Computed values

Calculations on Cu on B's site in c-BN (net spin 1 μB at charge -1 and 0 μB at charge -2) with HISS (remark: such values missed their lab check) yield a FWHM at 0 K of the luminescence from electron capture by a centre of charge -1 of 0.58 eV and a full width at half maximum of the emission band at 0 K for hole capture at charge -2 of 0.58 eV.

Calculations on H₂PO₄⁻ attack on a Sn(OH)₃-OSn(OH)₃ cluster representing SnO₂ with Sn–O bond rupture in aqueous medium (3 additional explicit waters, etchant concentration 1 mol/L, via initial coordination of the entering group to the metal) with r2SCAN-D4/SMD//B3LYP-D4 (remark: this method missed its lab check; rough, as its top isn't a saddle; the metal has fewer neighbors than in many solids, so may react far more easily than its film; the metal may hold too few waters; ωB97M-V's barriers on metals are below measured ones; forms with a further bridge, which can be much lower, were left out) yield a common logarithm of the transition-state theory (TST) rate per bond per second in 1 molar etchant at 25 °C of 5.5.

With binary-encounter-Bethe (BEB) theory on G0W0 levels//ωB97X-D3(BJ), we obtain for gaseous SeCl(OtBu) (name: (tert-butoxo)chloroselenium) (remark: not checked against measurements) a rate coefficient for ionization by electron impact (Maxwell–Boltzmann distribution, k_BT_e = 2 eV) of 5.4e-16 m³/s, a rate coefficient for ionization by electron impact (Maxwell–Boltzmann distribution, k_BT_e = 3 eV) of 4.3e-15 m³/s, a rate coefficient for ionization by electron impact (Maxwell–Boltzmann distribution, k_BT_e = 5 eV) of 2.8e-14 m³/s and a rate coefficient for ionization by electron impact (Maxwell–Boltzmann distribution, k_BT_e = 10 eV) of 1.4e-13 m³/s.

With r2SCAN+rVV10, we obtain for H₂/H:4H-SiC(0001), with each top-layer Si bonded to a single H (molecular adsorption, coverage 1.02 nm⁻²) a minimum non-bonding H···H separation, adsorbate to surface of 2.85 Å and a maximum adsorption-induced H–H bond length change of 0.001 Å.

Calculations on nitrogen vacancy (V_N) in the vicinity of the SiO₂/GaN(11̄00) interface (0.5 Å into the GaN from interface 1, at a site bonded to 3 Ga + 1 Si, Fermi level at the VBM of GaN, against N2 molecules) with HISS (remark: one site in one model; includes a wider rearrangement of the stack; not checked against measurements) yield a formation energy (q = +2) of -0.93 eV and a formation energy (q = +1) of 0.76 eV.

With r2SCAN, we obtain for an In atom (bonded to 6 O; 3.66 Å from the defect) at an O vacancy (charge 0; the missing O was bonded to 2 In, 1 Ga and 1 Zn; nearest metals Ga at 2.2 Å, Zn at 2.2 Å, In at 2.3 Å, In at 2.6 Å and In at 3.0 Å) in amorphous InGaZnO_x (In/Ga/Zn molar ratio 2/1/1) (remark: not checked against measurements; a learned potential made the glass; includes a lasting rearrangement of the glass; with the core hole its sign may differ) an initial-state In 1s binding energy relative to the average for indium in the defect-free film of 0.03 eV and an In 1s binding energy shift in the initial-state approximation, relative to the same atom without the defect of 0.32 eV.

With PBE0-D3(BJ)//ωB97X-D3(BJ), we obtain for the product-side complex along the gas-phase abstraction path from WOF₄ + SiCl₃ to WOF₃ + SiCl₃F (calculated as a doublet) (remark: not checked against measurements; strong spin-orbit coupling is left out) a ΔH_298 with respect to the isolated reactants of -119.5 kJ mol⁻¹.

Calculations on the band of the symmetric N-H stretch of weakly hydrogen-bonded NH2 bonded to Si (one mode per cell) at the reacting site after the step N-H* + Ru(EtCp)(dmpd) → N-Ru(EtCp)* + Hdmpd (dmpd = 2,4-dimethylpentadienyl) on β-Si3N4(0001) with 6.0 NH2 and 6.0 NH per nm² (1.5 nm² cell) with r2SCAN+rVV10 (remark: such values missed their lab check in r2SCAN+rVV10; the product may have lower forms) yield a wave number (harmonic) of 3451 cm-1 and a vibrational wavenumber in the harmonic approximation with hydrogen exchanged for deuterium of 2498 cm-1.